Computed values

formula	symmetry	case	theory	result
GeSiW	Cmmm, No. 65	$\mathrm{Sn_{Ge}}$ center, 12.5% Sn substitution	PBE	density of states within about 0.4 eV of the Fermi energy 0.199 states/eV per atom
BiSb3Te6	Cm	neutral Te vacancy (site 2 of 6), 30-atom cell	PBE	density of states within about 0.4 eV of the Fermi energy 0.161 states/eV per atom
C$_2$GeSi$_2$Sn	P3m1, No. 156	$\mathrm{V_{Sn}}^{0}$ center, 24-atom supercell	r²SCAN	density of states within about 0.4 eV of the Fermi energy 0.240 states/eV per atom
C$_6$HfTa$_2$W$_3$	Pm, No. 6	-	LDA (VWN)	density of states within about 0.4 eV of the Fermi energy 0.362 states/eV per atom
CuO$_2$Zn	P3m1, No. 156	-	PBEsol	density of states within about 0.4 eV of the Fermi energy 0.772 states/eV per atom
Heusler Cu$_2$InLa	-	$\mathrm{V_{La}}^{0}$ center, 32-atom supercell	PBE	density of states within about 0.4 eV of the Fermi energy 0.491 states/eV per atom
Mn$_2$Ni$_9$Pt	Cmmm, No. 65	-	LDA	density of states within about 0.4 eV of the Fermi energy 1.357 states/eV per atom; spin polarization P close to the Fermi level -7.34 %; max. atomic spin moment m$_s$ 2.874 Bohr magnetons
CGe$_7$	P3m1, No. 156	$\mathrm{In_{Ge}}$ center (site 5 of 7), 1 out of 28	PBEsol	density of states within about 0.4 eV of the Fermi energy 0.165 states/eV per atom
AlCu$_6$Sn	Pmm2, No. 25	$\mathrm{V_{Al}}^{0}$ center, 32-atom supercell	PBE	density of states within about 0.4 eV of the Fermi energy 0.302 states/eV per atom
fcc Ti	-	$\mathrm{Ti_{i}}^{0}$ center, 36-atom supercell	PBEsol	density of states within about 0.4 eV of the Fermi energy 1.575 states/eV per atom
Te$_4$TiZr	P2/m, No. 10	-	LDA	density of states within about 0.4 eV of the Fermi energy 0.441 states/eV per atom
O$_8$PbRu$_3$	Cmmm, No. 65	$\mathrm{O_{i}}^{0}$ center, 24-atom supercell	optB86b-vdW	density of states within about 0.4 eV of the Fermi energy 0.629 states/eV per atom